DFT results

## amorphous phase of InGaZnO4 (270 K/ps quench), Ga atom (bonded to 4 O; 3.21 Å from the defect) at an O vacancy holding one H (charge -1; as H on metal; the missing O was bonded to 2 In and 1 Ga; nearest metals Zn at 1.5 Å, In at 1.9 Å, Zn at 2.1 Å, Zn at 2.6 Å and Ga at 3.0 Å)
LAK on r2SCAN geometries results
remark: such values missed their lab check; a learned potential made the glass; metals trap two of the electrons, and in HSE06 such forms are almost never as stable as charge +1; includes a lasting rearrangement of the glass
quadrupole coupling C_Q of ⁷¹Ga: 20.6 MHz